{"compound": "a-SiO2 (4.1 OH/nm²)", "system": "adsorbed product of the step O-H* + O-SiCl3* → (O)2SiCl2* + HCl (earlier: SiCl4 binds at O-H and loses Cl as HCl), surface concentration Γ = 0.69 nm⁻²", "method": "r²SCAN on r²SCAN+rVV10 geometries", "remark": "one small patch, and a learned potential made the glass; the surface is metastable, as it has a lower form; the product may have lower forms", "shift of the vacuum level by the adsorbate (relative to the adsorbate-free surface) [eV]": 0.18}